Simulation summary

CoGe2 (Cmce)
functional: DFT-PBEsol
ρ: 8.07 g/cm³
DOS(EF): 0.37 per eV per atom
expt.: CoGe2 (face-centered orthorhombic): density = 7.5 g/cm³

BaBiTeS2 (#64)
functional: r2SCAN+rVV10
ρ: 5.94 g/cm³
E_coh per atom: 3.85 eV atom⁻¹
DOS(EF): 0.151 per eV per atom

Co9H (#166)
functional: DFT-r2SCAN
ρ: 8.93 g/cm³
E_coh per atom: 4.46 eV atom⁻¹
DOS(EF): 0.70 per eV per atom

Li5Ru6Rh4Si5 (#139)
functional: DFT-r2SCAN
ρ: 8.31 g/cm³
E_coh per atom: 5.09 eV atom⁻¹
DOS(EF): 0.66 per eV per atom

Si4As2Te3 (#147)
functional: r2SCAN+rVV10
ρ: 3.98 g/cm³
E_coh per atom: 3.72 eV atom⁻¹

NaGaGeAs2 (#186)
functional: DFT-r2SCAN
ρ: 4.53 g/cm³
E_coh per atom: 3.11 eV atom⁻¹

CsLi3F4 (P-62c)
functional: DFT-PBE
ρ: 2.97 g/cm³
formation energy with respect to competing phases: 14 meV/atom
E_coh per atom: 4.13 eV atom⁻¹

Cs3NiO2(O2) (P1)
functional: r2SCAN+U
ρ: 4.60 g/cm³
formation energy with respect to competing phases: 64 meV/atom

Li2CrO3 (Ama2)
functional: r2SCAN+U
ρ: 3.19 g/cm³
formation energy with respect to competing phases: 26 meV/atom

MnPdF6 (Fm-3m)
functional: DFT-PBE
ρ: 3.65 g/cm³
E_coh per atom: 3.68 eV atom⁻¹

Rb3NaO (#194)
functional: DFT-r2SCAN
ρ: 1.95 g/cm³
formation energy with respect to competing phases: 100 meV/atom
E_coh per atom: 1.87 eV atom⁻¹

ScPtSi (#187)
functional: DFT-r2SCAN
ρ: 8.92 g/cm³
E_coh per atom: 5.99 eV atom⁻¹
DOS(EF): 0.34 per eV per atom

Ba2CuNbO6 (R-3m)
functional: DFT-r2SCAN
ρ: 6.35 g/cm³
formation energy with respect to competing phases: 55 meV/atom
E_coh per atom: 5.67 eV atom⁻¹

Tl2PbO2 (#166)
functional: DFT-PBEsol
ρ: 10.48 g/cm³
DOS(EF): 0.01 per eV per atom

Na2AgLaO3 (#123)
functional: r2SCAN+rVV10
ρ: 5.22 g/cm³
E_coh per atom: 4.62 eV atom⁻¹

K2PtC2 (#164)
functional: DFT-r2SCAN
ρ: 4.16 g/cm³
formation energy with respect to competing phases: -56 meV/atom
E_coh per atom: 4.70 eV atom⁻¹

RbLuMg3Se5 (#186)
functional: DFT-r2SCAN
ρ: 4.36 g/cm³
formation energy with respect to competing phases: 24 meV/atom
E_coh per atom: 3.93 eV atom⁻¹

monoclinic lithium metaborate
functional: DFT-r2SCAN
ρ: 2.24 g/cm³
formation energy with respect to competing phases: 16 meV/atom
E_coh per atom: 5.91 eV atom⁻¹
expt.: density = 2.18 g/cm³

RbTaTe3 (P63/mmc)
functional: DFT-r2SCAN
ρ: 6.04 g/cm³
formation energy with respect to competing phases: -37 meV/atom
E_coh per atom: 3.80 eV atom⁻¹
DOS(EF): 0.34 per eV per atom

Ta2V2Fe3 (#191)
functional: DFT-r2SCAN
ρ: 11.09 g/cm³
formation energy with respect to competing phases: 39 meV/atom
E_coh per atom: 5.71 eV atom⁻¹

M2-phase vanadium(IV) oxide
functional: r2SCAN+U
ρ: 4.65 g/cm³
formation energy with respect to competing phases: -9 meV/atom
expt.: density = 4.05 g/cm³ (VO2(B))

Th2NbO5 (#87)
functional: DFT-r2SCAN
ρ: 9.13 g/cm³
formation energy with respect to competing phases: 145 meV/atom
E_coh per atom: 7.62 eV atom⁻¹

LiBH4 (P42/nmc)
functional: DFT-r2SCAN
ρ: 0.78 g/cm³
formation energy with respect to competing phases: 31 meV/atom
E_coh per atom: 3.19 eV atom⁻¹
expt.: LiBH4 (phase not stated): density = 0.66 g/cm³ (298 K, orthorhombic)

MgNiO2 (#12)
functional: DFT-r2SCAN
ρ: 5.23 g/cm³
E_coh per atom: 5.09 eV atom⁻¹